compound & space group & case & theory & surface energy γ [J m-2] \\
\hline
SrCN2 & P63/mmc & (10-10) surface & r2SCAN meta-GGA & 0.54 \\
(110)-oriented BiPd₂RhTe₂ surface & Pnma, no. 62 & - & DFT (PBEsol) & 0.68 \\
(210)-oriented NbFe₂ surface & Fd-3m, no. 227 & - & r2SCAN meta-GGA & 2.77 \\
(10-11)-oriented MgCu₃ surface & R-3m, no. 166 & - & r2SCAN meta-GGA & 1.38 \\